DFT results

With r²SCAN, we obtain for the (100) surface of Mg2Cd3S3Se2 in Imm2 (8.3 Å film) a surface energy of 0.49 J/m².
With r²SCAN, we obtain for a HfIrAl2(010) slab in Cmcm (film 4.8 angstroms in thickness) a surface energy of 2.06 J/m².
Calculations on a Ru2NiCu5(11-20) slab in P3m1 (film 6.4 angstroms in thickness) with HISS (remark: doubtful: it includes the strain energy of another functional's geometry) yield a surface energy of 1.94 J/m².
Calculations on an Y2LuScO6(010) slab in P21/c (film 10.9 angstroms in thickness) with PBEsol yield a surface energy of 1.40 J/m².